Calculated properties

1. reaction Ru(CH2CHCH2)2(cod)* → Ru(CH2CHCH2)(cod)* + CH2CHCH2* on Ru(0001) precovered with 7.5 O per nm², 1.59 nm² cell, cod: 1,5-cyclooctadiene: rev-vdW-DF2 (remark: this method missed its lab check on clean surfaces' barriers; any barrier to entering the layer is left out; the saddle is mainly another motion than the bond's breaking) E_TS − E(gas-phase reactant) -0.21 eV